DFT results

MgHgBe2Te4 [P3m1] by PET-MAD-S 1.6 (machine-learned potential) -> heat of formation -0.47 eV atom⁻¹
aluminum hafnium oxide Al2Hf2O7 [C2/m] by r2SCAN -> heat of formation -3.31 eV atom⁻¹
CaLaPTe [R3m] by r2SCAN -> heat of formation -1.82 eV atom⁻¹
intermetallic V2Pt3Zn [P4/mmm] by PET-OMAD-S (machine-learned potential) -> heat of formation -0.57 eV atom⁻¹
K2Mg2PBi [P4mm] by vdW-DF3-opt1 (remark: doubtful: it includes the strain energy of another functional's geometry) -> heat of formation -0.60 eV atom⁻¹
intermetallic Mg2Y3Hf [P4/mmm] by HSE06 -> heat of formation -0.03 eV atom⁻¹
hafnium zirconium vanadium germanide Hf3ZrV4Ge4 [I4mm] by AM05 (remark: doubtful: it includes the strain energy of another functional's geometry) -> heat of formation -0.70 eV atom⁻¹
intermetallic BaCaCuGa [R3m] by PBEsol -> heat of formation -0.24 eV atom⁻¹
intermetallic TaAgInSn [Pmmm] by r2SCAN -> heat of formation 0.28 eV atom⁻¹
intermetallic Pt4Cu3 [R3] by rMS-RPBEl (remark: doubtful: it includes the strain energy of another functional's geometry) -> heat of formation -0.12 eV atom⁻¹
GaBP2 [R3m] by r2SCAN+D4 -> heat of formation -0.24 eV atom⁻¹
lithium barium sulfide Li2BaS2 [I4/mmm] by BEEF-vdW -> heat of formation -1.73 eV atom⁻¹
MgSbSe2I [C2/m] by PBEsol -> heat of formation -0.77 eV atom⁻¹
iridium boride Ir2B3 [P6_3/mmc] by HSE06 (remark: doubtful: it includes the strain energy of another functional's geometry) -> heat of formation -0.18 eV atom⁻¹
indium gallium aluminum arsenide InGa5Al2As8 [R3m] by r2SCAN -> heat of formation -0.48 eV atom⁻¹
MgThBr6 [P-31m] by rVV10 -> heat of formation -1.87 eV atom⁻¹
cobalt aluminum silicide CoAlSi [F-43m] by RPA@r2SCAN -> heat of formation -0.28 eV atom⁻¹
InSiTe3 [P-31m] by LDA -> heat of formation -0.18 eV atom⁻¹
ZnCdSi2P3As [P1] by SG4 (remark: doubtful: it includes the strain energy of another functional's geometry) -> heat of formation -0.18 eV atom⁻¹
ordered Hf0.5Ti0.5Ge [R-3m] by HSE06 -> heat of formation -0.60 eV atom⁻¹
InGa3PSb2As [Pmm2] by r2SCAN -> heat of formation -0.28 eV atom⁻¹
mercury tin zinc telluride HgSnZn2Te4 [I-4] by PBEsol -> heat of formation -0.18 eV atom⁻¹
gold mercury gallium telluride AuHg2GaTe4 [I-42m] by r2SCAN -> heat of formation -0.23 eV atom⁻¹
AgTlSnClF5 [P1] by r2SCAN -> heat of formation -2.06 eV atom⁻¹
intermetallic InAg2Bi [Pmmn] by HSE06 -> heat of formation 0.05 eV atom⁻¹
calcium indium nitride Ca3InN [Pm-3m] by r2SCAN -> heat of formation -0.77 eV atom⁻¹
TiPt4Al [Cmmm] by r2SCAN -> heat of formation -0.87 eV atom⁻¹
ScFBrI [R3m] by RPA@r2SCAN -> heat of formation -2.44 eV atom⁻¹
In2Ga2S2TeSe [Pm] by PBEsol -> heat of formation -0.43 eV atom⁻¹
PCl3 [P6_3] by r2SCAN+D3(BJ) -> heat of formation -0.85 eV atom⁻¹
Ti4C2GeZn [P-6m2] by SCAN (remark: doubtful: it includes the strain energy of another functional's geometry) -> heat of formation -0.80 eV atom⁻¹
La4Pb3SiO4 [I4mm] by MACE-MPA-0 (machine-learned potential) -> heat of formation -2.15 eV atom⁻¹